The recoil ejection of Hf from the surface of rearranged form of bare monoclinic HfO2(001), then modified (O replaced by 2 Br: 0.9 per nm²) (kick along the outward normal to the Hf atom, which has 5 Hf-O and 1 Hf-Br bonds to the surface and lies 1.92 Å below the highest atom, 1.06 nm² cell at 0 K, one trajectory after a recoil of 14.96 eV, the departing fragment being the kicked atoms with any ligands that hung on them, less any that have broken away) was studied in r2SCAN molecular dynamics (remark: may be off, as the trajectory didn't conserve energy well), where its magnetization inside the outgoing fragment's atomic spheres at 132.54 fs equals 0.00 μB, its magnetization inside the outgoing fragment's atomic spheres at 175.61 fs equals 0.00 μB, its magnetization inside the outgoing fragment's atomic spheres at 230.59 fs equals 0.00 μB, its magnetization inside the outgoing fragment's atomic spheres at 283.27 fs equals 0.00 μB and its magnetization inside the outgoing fragment's atomic spheres at 346.27 fs equals 0.00 μB.